We ran PBEsol on ordered HgS0.5Se0.5 [I-42d] and found that its lowest optical phonon at the zone centre (negative if imaginary) is 20.28 cm⁻¹.

We ran PBEsol on ordered ScCuSTe0.5Se0.5 [Cm] and found that its lowest optical phonon at the zone centre (negative if imaginary) is 70.06 cm⁻¹.

We ran HSE06 on In2OSi [R-3m] and found that its lowest optical phonon at the zone centre (negative if imaginary) is 44.88 cm⁻¹.

We ran PBEsol on Ag2MgS4Sn [I-42m] and found that its lowest optical phonon at the zone centre (negative if imaginary) is 43.72 cm⁻¹.

We ran PBEsol on CN4Si2 [Aea2] (+0.5% biaxial strain in the (001) plane) and found that its lowest optical phonon at the zone centre (negative if imaginary) is 105.1 cm⁻¹, its mean electronic relative permittivity is 3.573 and its long-wavelength refractive index (mean over directions) is 1.890.

We ran r2SCAN on CGe5Sn2 [Cmm2] (+0.8% biaxial strain in the (100) plane) and found that its lowest optical phonon at the zone centre (negative if imaginary) is 69.10 cm⁻¹.

When 2H delafossite cuprous aluminate (+0.8% biaxial strain in the (10-10) plane) is calculated with rigid-ion Morse (force field), the lowest optical phonon at the zone centre (negative if imaginary) is -64.66 cm⁻¹.

When Mn3V2O8 [P-1] (on the lattice of Zn3V2O8) is calculated with r2SCAN, the lowest optical phonon at the zone centre (negative if imaginary) is -70.93 cm⁻¹.

When Pt2CuZn [Cmmm] is calculated with PET-OMat-S (machine-learned potential), the lowest optical phonon at the zone centre (negative if imaginary) is 20.18 cm⁻¹.

We ran MACE-MPA-0 (machine-learned potential) on Cu2S2Se2SiZn [Fmm2] (-1% biaxial strain in the (001) plane) and found that its lowest optical phonon at the zone centre (negative if imaginary) is 69.45 cm⁻¹.

We ran r2SCAN on ordered AuGe0.5Si0.5S2 [Fmm2] and found that its lowest optical phonon at the zone centre (negative if imaginary) is -27.98 cm⁻¹.

When ordered K0.5Rb1.5PtH2 [P-4m2] (-0.8% uniaxial strain along [100]) is calculated with r2SCAN, the lowest optical phonon at the zone centre (negative if imaginary) is 34.38 cm⁻¹, the mean electronic relative permittivity is 3.223 and the long-wavelength refractive index (mean over directions) is 1.795.

We ran PBEsol on Ru3Pt [Pm-3m] and found that its lowest optical phonon at the zone centre (negative if imaginary) is 134.7 cm⁻¹.

When ordered Cs1.5Rb0.5S [P-4m2] is calculated with r2SCAN, the lowest optical phonon at the zone centre (negative if imaginary) is 38.22 cm⁻¹, the mean electronic relative permittivity is 3.206, the long-wavelength refractive index (mean over directions) is 1.790 and the birefringence (extraordinary less ordinary index) is 0.000.

We ran HSE06 on ordered ZrTa0.5Nb0.5O4F [P2] (+1.5% biaxial strain in the (001) plane) and found that its lowest optical phonon at the zone centre (negative if imaginary) is 102.4 cm⁻¹.

When AlBN2 [R3m] (at 3 GPa) is calculated with PBEsol, the lowest optical phonon at the zone centre (negative if imaginary) is 301.6 cm⁻¹, the mean electronic relative permittivity is 4.817, the long-wavelength refractive index (mean over directions) is 2.195 and the birefringence (extraordinary less ordinary index) is -0.010.